Relaxed structures from a DFT study of COOH adsorbed on Ir(211) precovered with 1.6 (MeCp) per nm²

They can include metastable forms and reference structures, such as a clean host or a free molecule. Learned potentials proposed many of the starting structures, and made any amorphous part.

A slab (C19H22Ir120O2), relaxed in rev-vdW-DF2 with the first 60 atoms held:
163
Lattice="13.643 0 0 -2.7286 13.3674 0 0 0 25" pbc="T T F"
Ir 6.822 0 6
Ir -0.273 1.337 6
Ir 6.276 2.674 6
Ir -0.819 4.01 6
Ir 5.73 5.347 6
Ir -1.364 6.684 6
Ir 5.184 8.02 6
Ir -1.91 9.357 6
Ir 4.639 10.694 6
Ir -2.456 12.031 6
Ir 2.183 0.446 6.788
Ir 8.732 1.782 6.788
Ir 1.637 3.119 6.788
Ir 8.186 4.456 6.788
Ir 1.091 5.792 6.788
Ir 7.64 7.129 6.788
Ir 0.546 8.466 6.788
Ir 7.094 9.803 6.788
Ir 0 11.139 6.788
Ir 6.549 12.476 6.788
Ir 11.187 0.891 7.575
Ir 4.093 2.228 7.575
Ir 10.642 3.565 7.575
Ir 3.547 4.901 7.575
Ir 10.096 6.238 7.575
Ir 3.002 7.575 7.575
Ir 9.55 8.912 7.575
Ir 2.456 10.248 7.575
Ir 9.004 11.585 7.575
Ir 1.91 12.922 7.575
Ir 0 0 8.363
Ir 6.549 1.337 8.363
Ir -0.546 2.674 8.363
Ir 6.003 4.01 8.363
Ir -1.091 5.347 8.363
Ir 5.457 6.684 8.363
Ir -1.637 8.02 8.363
Ir 4.912 9.357 8.363
Ir -2.183 10.694 8.363
Ir 4.366 12.031 8.363
Ir 9.004 0.446 9.151
Ir 1.91 1.782 9.151
Ir 8.459 3.119 9.151
Ir 1.364 4.456 9.151
Ir 7.913 5.792 9.151
Ir 0.819 7.129 9.151
Ir 7.367 8.466 9.151
Ir 0.273 9.803 9.151
Ir 6.822 11.139 9.151
Ir -0.273 12.476 9.151
Ir 4.366 0.891 9.938
Ir 10.914 2.228 9.938
Ir 3.82 3.565 9.938
Ir 10.369 4.901 9.938
Ir 3.274 6.238 9.938
Ir 9.823 7.575 9.938
Ir 2.729 8.912 9.938
Ir 9.277 10.248 9.938
Ir 2.183 11.585 9.938
Ir 8.732 12.922 9.938
Ir 6.8 0 10.723
Ir 13.342 1.335 10.724
Ir 6.252 2.658 10.716
Ir 12.799 4 10.722
Ir 5.701 5.343 10.718
Ir 12.255 6.68 10.719
Ir 5.154 8.015 10.712
Ir 11.707 9.356 10.722
Ir 4.61 10.693 10.724
Ir 11.161 12.023 10.721
Ir 2.16 0.441 11.45
Ir 8.71 1.766 11.478
Ir 1.616 3.115 11.453
Ir 8.156 4.443 11.462
Ir 1.062 5.788 11.458
Ir 7.611 7.122 11.458
Ir 0.527 8.457 11.459
Ir 7.064 9.803 11.458
Ir -0.028 11.134 11.456
Ir 6.521 12.481 11.485
Ir 11.188 0.897 12.282
Ir 4.089 2.242 12.284
Ir 10.65 3.573 12.318
Ir 3.546 4.907 12.297
Ir 10.104 6.233 12.266
Ir 2.999 7.573 12.328
Ir 9.555 8.91 12.256
Ir 2.461 10.242 12.289
Ir 9.014 11.599 12.283
Ir 1.916 12.904 12.291
Ir 0.005 0.007 13.124
Ir -0.535 2.668 13.138
Ir 5.996 4 13.091
Ir -1.089 5.346 13.129
Ir 5.458 6.689 13.101
Ir -1.637 8.016 13.139
Ir 4.913 9.348 13.115
Ir 4.363 12.033 13.108
Ir 6.55 1.34 13.151
Ir 11.454 10.7 13.155
Ir 1.89 1.772 13.778
Ir 8.424 3.14 13.763
Ir 1.316 4.442 13.758
Ir 7.866 5.787 13.784
Ir 0.796 7.121 13.784
Ir 7.331 8.462 13.779
Ir 0.211 9.795 13.756
Ir 6.802 11.094 13.766
Ir -0.303 12.478 13.779
Ir 8.951 0.429 13.916
Ir 4.259 0.873 14.5
Ir 10.838 2.229 14.549
Ir 10.292 4.904 14.533
Ir 9.186 10.187 14.503
Ir 3.767 3.518 14.593
Ir 3.217 6.208 14.596
Ir 9.736 7.562 14.562
Ir 2.669 8.92 14.572
Ir 2.128 11.6 14.576
Ir 8.658 12.864 14.55
H 6.938 5.539 15.762
C 9.187 0.486 16.104
C 9.813 1.821 16.386
C 10.03 6.841 16.377
C 3.531 9.742 16.378
C 3.287 11.21 16.375
C 7.56 12.872 16.395
H 8.192 0.294 16.526
H 4.087 11.935 16.52
C 11.222 1.651 16.634
C 3.01 3.988 16.569
C 2.729 5.455 16.567
O 10.245 5.596 16.558
C 4.011 6.13 16.64
H 4.522 9.327 16.567
C 11.527 0.203 16.656
H 9.231 2.671 16.746
C 4.447 3.826 16.66
C 5.053 5.132 16.681
C 2.269 9.107 16.718
C 6.487 5.409 16.8
H -0.536 8.977 16.804
C 1.904 11.419 16.759
H 7.349 11.867 16.767
H 2.286 3.259 16.932
C 1.273 10.139 16.882
H -0.79 10.741 16.945
H 0.01 0.091 16.987
H 4.969 2.931 16.998
H 1.791 5.855 16.953
H 4.184 7.142 17.004
H 11.859 2.384 17.131
H 2.137 8.115 17.149
H 1.472 12.34 17.149
H 9.861 8.5 17.21
H 7.047 4.582 17.258
H 6.695 6.356 17.318
C -0.147 9.903 17.253
H 10.056 11.936 17.289
C 9.993 13.03 17.388
O 10.038 7.581 17.505
H -0.225 9.797 18.352
H 9.932 13.287 18.461

A slab (C19H22Ir120O2), relaxed in rev-vdW-DF2 with the first 60 atoms held:
163
Lattice="13.643 0 0 -2.7286 13.3674 0 0 0 25" pbc="T T F"
Ir 6.822 0 6
Ir -0.273 1.337 6
Ir 6.276 2.674 6
Ir -0.819 4.01 6
Ir 5.73 5.347 6
Ir -1.364 6.684 6
Ir 5.184 8.02 6
Ir -1.91 9.357 6
Ir 4.639 10.694 6
Ir -2.456 12.031 6
Ir 2.183 0.446 6.788
Ir 8.732 1.782 6.788
Ir 1.637 3.119 6.788
Ir 8.186 4.456 6.788
Ir 1.091 5.792 6.788
Ir 7.64 7.129 6.788
Ir 0.546 8.466 6.788
Ir 7.094 9.803 6.788
Ir 0 11.139 6.788
Ir 6.549 12.476 6.788
Ir 11.187 0.891 7.575
Ir 4.093 2.228 7.575
Ir 10.642 3.565 7.575
Ir 3.547 4.901 7.575
Ir 10.096 6.238 7.575
Ir 3.002 7.575 7.575
Ir 9.55 8.912 7.575
Ir 2.456 10.248 7.575
Ir 9.004 11.585 7.575
Ir 1.91 12.922 7.575
Ir 0 0 8.363
Ir 6.549 1.337 8.363
Ir -0.546 2.674 8.363
Ir 6.003 4.01 8.363
Ir -1.091 5.347 8.363
Ir 5.457 6.684 8.363
Ir -1.637 8.02 8.363
Ir 4.912 9.357 8.363
Ir -2.183 10.694 8.363
Ir 4.366 12.031 8.363
Ir 9.004 0.446 9.151
Ir 1.91 1.782 9.151
Ir 8.459 3.119 9.151
Ir 1.364 4.456 9.151
Ir 7.913 5.792 9.151
Ir 0.819 7.129 9.151
Ir 7.367 8.466 9.151
Ir 0.273 9.803 9.151
Ir 6.822 11.139 9.151
Ir -0.273 12.476 9.151
Ir 4.366 0.891 9.938
Ir 10.914 2.228 9.938
Ir 3.82 3.565 9.938
Ir 10.369 4.901 9.938
Ir 3.274 6.238 9.938
Ir 9.823 7.575 9.938
Ir 2.729 8.912 9.938
Ir 9.277 10.248 9.938
Ir 2.183 11.585 9.938
Ir 8.732 12.922 9.938
Ir 13.352 1.328 10.724
Ir 6.248 2.668 10.726
Ir 12.801 3.996 10.721
Ir 5.702 5.341 10.719
Ir 12.247 6.685 10.715
Ir 5.159 8.021 10.723
Ir 11.706 9.353 10.719
Ir 4.619 10.691 10.719
Ir 11.16 12.03 10.731
Ir 4.067 13.362 10.725
Ir 8.166 4.448 11.448
Ir 2.164 0.451 11.478
Ir 8.716 1.77 11.454
Ir 1.617 3.102 11.479
Ir 1.059 5.78 11.461
Ir 7.609 7.129 11.454
Ir 0.516 8.461 11.451
Ir 7.067 9.812 11.48
Ir -0.027 11.14 11.456
Ir 6.525 12.463 11.484
Ir 11.197 0.895 12.326
Ir 4.093 2.223 12.283
Ir 10.649 3.564 12.279
Ir 3.556 4.895 12.283
Ir 10.097 6.208 12.291
Ir 3.006 7.578 12.259
Ir 9.553 8.93 12.277
Ir 2.46 10.258 12.27
Ir 9.001 11.595 12.284
Ir 1.921 12.922 12.321
Ir 6.556 1.35 13.136
Ir -0.541 2.667 13.109
Ir 6.005 4.016 13.134
Ir -1.091 5.356 13.09
Ir 5.442 6.678 13.132
Ir 4.897 9.357 13.127
Ir 11.458 10.694 13.132
Ir 4.365 12.034 13.121
Ir -2.716 13.364 13.142
Ir 12.001 8.025 13.151
Ir 8.408 3.122 13.748
Ir 8.966 0.47 13.768
Ir 1.332 4.487 13.762
Ir 7.879 5.792 13.769
Ir 0.78 7.123 13.774
Ir 7.33 8.426 13.758
Ir 0.229 9.786 13.774
Ir -0.293 12.439 13.764
Ir 1.854 1.776 13.919
Ir 6.762 11.117 13.909
Ir 3.167 6.258 14.5
Ir 9.712 7.559 14.487
Ir 2.111 11.552 14.533
Ir 4.294 0.862 14.552
Ir 10.852 2.261 14.57
Ir 3.732 3.595 14.557
Ir 10.312 4.942 14.636
Ir 2.643 8.886 14.57
Ir 9.196 10.192 14.552
Ir 8.638 12.915 14.561
C 2.091 1.805 16.103
C 6.964 11.125 16.089
H -0.817 5.019 16.179
C 11.872 4.504 16.272
C 3.203 0.837 16.394
C 11.737 3.028 16.358
C 2.7 3.148 16.39
C 2.674 9.657 16.383
C 8.083 10.168 16.388
C 7.559 12.471 16.372
H 1.099 1.584 16.519
H 5.968 10.902 16.491
C 10.331 2.766 16.603
C 4.11 2.994 16.642
H 7.553 3.6 16.574
O 2.397 10.902 16.551
C 8.967 12.334 16.648
C 4.432 1.55 16.66
H 12.565 2.4 16.693
C 9.647 4.092 16.685
C 10.657 5.117 16.738
C 9.303 10.891 16.665
H 6.936 13.298 16.712
H 2.102 3.985 16.755
H 7.886 9.158 16.753
H 0.279 13.193 16.758
H 6.562 1.401 16.962
H 11.429 10.821 17.012
H 7.885 5.279 17.05
H 10.542 6.125 17.135
H 9.945 1.921 17.179
H 4.735 3.73 17.151
C 8.235 4.242 17.154
H 9.578 13.067 17.181
H 10.591 9.282 17.3
H 2.933 13.28 17.34
C 5.627 1.009 17.392
C 10.502 10.373 17.403
O 2.997 8.978 17.498
H 8.163 3.946 18.216
H 2.941 9.61 18.251
H 5.589 1.313 18.455
H 10.429 10.623 18.477

A slab (C19H22Ir120O2), relaxed in rev-vdW-DF2 with the first 60 atoms held:
163
Lattice="13.643 0 0 -2.7286 13.3674 0 0 0 25" pbc="T T F"
Ir 6.822 0 6
Ir -0.273 1.337 6
Ir 6.276 2.674 6
Ir -0.819 4.01 6
Ir 5.73 5.347 6
Ir -1.364 6.684 6
Ir 5.184 8.02 6
Ir -1.91 9.357 6
Ir 4.639 10.694 6
Ir -2.456 12.031 6
Ir 2.183 0.446 6.788
Ir 8.732 1.782 6.788
Ir 1.637 3.119 6.788
Ir 8.186 4.456 6.788
Ir 1.091 5.792 6.788
Ir 7.64 7.129 6.788
Ir 0.546 8.466 6.788
Ir 7.094 9.803 6.788
Ir 0 11.139 6.788
Ir 6.549 12.476 6.788
Ir 11.187 0.891 7.575
Ir 4.093 2.228 7.575
Ir 10.642 3.565 7.575
Ir 3.547 4.901 7.575
Ir 10.096 6.238 7.575
Ir 3.002 7.575 7.575
Ir 9.55 8.912 7.575
Ir 2.456 10.248 7.575
Ir 9.004 11.585 7.575
Ir 1.91 12.922 7.575
Ir 0 0 8.363
Ir 6.549 1.337 8.363
Ir -0.546 2.674 8.363
Ir 6.003 4.01 8.363
Ir -1.091 5.347 8.363
Ir 5.457 6.684 8.363
Ir -1.637 8.02 8.363
Ir 4.912 9.357 8.363
Ir -2.183 10.694 8.363
Ir 4.366 12.031 8.363
Ir 9.004 0.446 9.151
Ir 1.91 1.782 9.151
Ir 8.459 3.119 9.151
Ir 1.364 4.456 9.151
Ir 7.913 5.792 9.151
Ir 0.819 7.129 9.151
Ir 7.367 8.466 9.151
Ir 0.273 9.803 9.151
Ir 6.822 11.139 9.151
Ir -0.273 12.476 9.151
Ir 4.366 0.891 9.938
Ir 10.914 2.228 9.938
Ir 3.82 3.565 9.938
Ir 10.369 4.901 9.938
Ir 3.274 6.238 9.938
Ir 9.823 7.575 9.938
Ir 2.729 8.912 9.938
Ir 9.277 10.248 9.938
Ir 2.183 11.585 9.938
Ir 8.732 12.922 9.938
Ir 6.789 0.005 10.721
Ir 13.348 1.336 10.725
Ir 6.256 2.669 10.725
Ir 12.803 4.006 10.726
Ir 5.705 5.34 10.731
Ir 12.254 6.668 10.723
Ir 5.16 8.015 10.723
Ir 11.705 9.35 10.719
Ir 4.614 10.686 10.716
Ir 11.159 12.031 10.71
Ir 2.155 0.449 11.453
Ir 8.702 1.789 11.478
Ir 1.616 3.128 11.477
Ir 8.172 4.445 11.479
Ir 1.076 5.778 11.477
Ir 7.625 7.116 11.455
Ir 0.519 8.45 11.46
Ir 7.069 9.792 11.451
Ir -0.033 11.129 11.459
Ir 6.515 12.475 11.457
Ir 11.196 0.905 12.273
Ir 4.103 2.249 12.286
Ir 10.645 3.571 12.286
Ir 3.548 4.911 12.29
Ir 10.103 6.238 12.33
Ir 3.01 7.565 12.296
Ir 9.552 8.906 12.296
Ir 2.461 10.244 12.263
Ir 9.005 11.568 12.272
Ir 1.917 12.899 12.289
Ir 6.542 1.342 13.143
Ir -0.543 2.676 13.124
Ir 6.01 4.017 13.132
Ir -1.084 5.343 13.133
Ir 5.461 6.685 13.137
Ir -1.637 8.015 13.099
Ir 4.903 9.356 13.134
Ir 11.453 10.704 13.092
Ir 4.361 12.022 13.124
Ir 10.914 13.36 13.148
Ir 8.975 0.402 13.757
Ir 1.883 1.742 13.761
Ir 7.881 5.815 13.768
Ir 0.777 7.146 13.763
Ir 7.311 8.464 13.754
Ir 0.225 9.806 13.783
Ir 6.795 11.133 13.773
Ir -0.299 12.472 13.775
Ir 8.402 3.099 13.911
Ir 1.308 4.444 13.913
Ir 4.267 0.856 14.5
Ir 10.836 2.157 14.546
Ir 2.104 11.611 14.541
Ir 8.634 12.889 14.485
Ir 3.742 3.512 14.565
Ir 10.292 4.885 14.567
Ir 3.186 6.253 14.553
Ir 9.758 7.587 14.594
Ir 2.636 8.934 14.554
Ir 9.21 10.271 14.588
H -0.73 9.634 15.761
C 8.622 3.105 16.093
C 1.511 4.496 16.09
C 9.698 2.101 16.372
C 2.613 3.52 16.395
C 9.273 4.424 16.393
C 2.124 5.834 16.377
C 2.629 9.684 16.375
H 7.623 2.908 16.497
H 0.511 4.295 16.493
C 10.68 4.217 16.642
C 3.528 5.674 16.649
C 8.993 8.095 16.564
C 8.699 9.558 16.565
O 2.361 10.924 16.558
H 9.462 1.089 16.708
C 10.95 2.76 16.659
C 3.84 4.229 16.677
H 1.532 6.683 16.721
C 10.433 7.95 16.651
C 11.023 9.267 16.686
C 9.97 10.249 16.655
H 2.403 2.514 16.764
H 8.698 5.264 16.785
C -1.188 9.553 16.802
H 8.272 7.372 16.945
H 7.753 9.959 16.929
H 13.064 2.508 17.04
H 10.967 7.07 17.008
H 10.118 11.277 16.985
H 5.939 4.206 17.129
H 11.335 4.916 17.168
H 4.149 6.415 17.154
H 5.138 2.622 17.311
H -0.633 8.741 17.295
H -0.981 10.521 17.278
H 12.082 1.066 17.351
C 12.094 2.162 17.426
C 5.013 3.705 17.451
O 2.909 8.981 17.495
H 2.861 9.61 18.25
H 12.031 2.444 18.494
H 4.879 3.908 18.529

A slab (C19H22Ir120O2), relaxed in rev-vdW-DF2 with the first 60 atoms held:
163
Lattice="13.643 0 0 -2.7286 13.3674 0 0 0 25" pbc="T T F"
Ir 6.822 0 6
Ir -0.273 1.337 6
Ir 6.276 2.674 6
Ir -0.819 4.01 6
Ir 5.73 5.347 6
Ir -1.364 6.684 6
Ir 5.184 8.02 6
Ir -1.91 9.357 6
Ir 4.639 10.694 6
Ir -2.456 12.031 6
Ir 2.183 0.446 6.788
Ir 8.732 1.782 6.788
Ir 1.637 3.119 6.788
Ir 8.186 4.456 6.788
Ir 1.091 5.792 6.788
Ir 7.64 7.129 6.788
Ir 0.546 8.466 6.788
Ir 7.094 9.803 6.788
Ir 0 11.139 6.788
Ir 6.549 12.476 6.788
Ir 11.187 0.891 7.575
Ir 4.093 2.228 7.575
Ir 10.642 3.565 7.575
Ir 3.547 4.901 7.575
Ir 10.096 6.238 7.575
Ir 3.002 7.575 7.575
Ir 9.55 8.912 7.575
Ir 2.456 10.248 7.575
Ir 9.004 11.585 7.575
Ir 1.91 12.922 7.575
Ir 0 0 8.363
Ir 6.549 1.337 8.363
Ir -0.546 2.674 8.363
Ir 6.003 4.01 8.363
Ir -1.091 5.347 8.363
Ir 5.457 6.684 8.363
Ir -1.637 8.02 8.363
Ir 4.912 9.357 8.363
Ir -2.183 10.694 8.363
Ir 4.366 12.031 8.363
Ir 9.004 0.446 9.151
Ir 1.91 1.782 9.151
Ir 8.459 3.119 9.151
Ir 1.364 4.456 9.151
Ir 7.913 5.792 9.151
Ir 0.819 7.129 9.151
Ir 7.367 8.466 9.151
Ir 0.273 9.803 9.151
Ir 6.822 11.139 9.151
Ir -0.273 12.476 9.151
Ir 4.366 0.891 9.938
Ir 10.914 2.228 9.938
Ir 3.82 3.565 9.938
Ir 10.369 4.901 9.938
Ir 3.274 6.238 9.938
Ir 9.823 7.575 9.938
Ir 2.729 8.912 9.938
Ir 9.277 10.248 9.938
Ir 2.183 11.585 9.938
Ir 8.732 12.922 9.938
Ir 6.798 0 10.724
Ir 13.342 1.335 10.722
Ir 6.25 2.659 10.716
Ir 12.799 4 10.721
Ir 5.7 5.342 10.719
Ir 12.255 6.68 10.719
Ir 5.154 8.014 10.71
Ir 11.707 9.356 10.721
Ir 4.612 10.693 10.722
Ir 11.161 12.023 10.721
Ir 2.163 0.441 11.451
Ir 8.71 1.767 11.479
Ir 1.617 3.116 11.454
Ir 8.156 4.443 11.461
Ir 1.063 5.79 11.46
Ir 7.611 7.123 11.457
Ir 0.527 8.458 11.459
Ir 7.067 9.803 11.457
Ir -0.028 11.134 11.455
Ir 6.52 12.482 11.488
Ir 11.19 0.898 12.282
Ir 4.09 2.241 12.287
Ir 10.649 3.575 12.318
Ir 3.546 4.908 12.3
Ir 10.105 6.235 12.266
Ir 3 7.572 12.327
Ir 9.555 8.911 12.255
Ir 2.463 10.243 12.281
Ir 9.015 11.601 12.282
Ir 1.916 12.891 12.304
Ir 0.001 0.01 13.122
Ir -0.535 2.67 13.137
Ir 5.996 4.001 13.093
Ir -1.09 5.348 13.128
Ir 5.457 6.69 13.101
Ir -1.636 8.02 13.138
Ir 4.917 9.349 13.104
Ir 4.366 12.034 13.095
Ir 6.551 1.34 13.153
Ir 11.454 10.703 13.155
Ir 1.889 1.774 13.777
Ir 8.424 3.141 13.764
Ir 1.315 4.445 13.757
Ir 7.865 5.789 13.783
Ir 0.796 7.125 13.785
Ir 7.331 8.464 13.778
Ir 0.219 9.799 13.751
Ir 6.808 11.093 13.767
Ir -0.302 12.479 13.777
Ir 8.954 0.432 13.921
Ir 4.255 0.879 14.501
Ir 10.841 2.232 14.547
Ir 10.291 4.906 14.533
Ir 9.189 10.187 14.502
Ir 3.763 3.525 14.592
Ir 3.206 6.217 14.601
Ir 9.736 7.563 14.563
Ir 2.674 8.93 14.562
Ir 2.117 11.611 14.637
Ir 8.659 12.865 14.551
H 6.903 5.569 15.779
C 9.195 0.498 16.109
H 4.565 11.747 16.207
C 3.569 9.717 16.339
C 3.63 11.197 16.274
C 9.823 1.832 16.388
C 10.028 6.84 16.378
C 7.568 12.882 16.399
H 8.202 0.312 16.539
C 11.232 1.661 16.632
C 2.995 3.987 16.564
C 2.682 5.447 16.565
O 10.241 5.595 16.557
H 4.448 9.138 16.63
C 2.183 9.377 16.608
H -0.62 10.027 16.6
C 11.537 0.213 16.655
H 9.242 2.683 16.748
C 4.436 3.859 16.657
C 5.011 5.18 16.692
C 3.944 6.151 16.663
C 1.436 10.662 16.709
C 6.439 5.487 16.814
C 2.385 11.74 16.755
H 7.359 11.879 16.778
H 2.287 3.242 16.928
H 1.729 5.831 16.931
H 0.019 0.112 16.981
H 4.979 2.977 16.995
H 4.077 7.162 17.046
H -0.403 11.745 17.012
H 11.872 2.395 17.125
H 1.838 8.498 17.159
H 9.866 8.499 17.214
C 0.012 10.738 17.155
H 2.213 12.733 17.17
H 7.004 4.691 17.319
H 6.627 6.46 17.291
H 10.076 11.95 17.279
C 10.006 13.043 17.382
O 10.034 7.577 17.506
H -0.05 10.476 18.227
H 9.946 13.296 18.457
